DFT (r2SCAN) run on YPt₄Zn₈ (I4/mmm, tetragonal) finished: width of the hyperbolic region = 0.00 eV, mean imaginary part of the interband dielectric function from 800 to 2500 nm = 44
DFT (r2SCAN) run on NbRuRhPd (Pmmm, orthorhombic) finished: width of the hyperbolic region = 0.00 eV, mean imaginary part of the interband dielectric function from 800 to 2500 nm = 43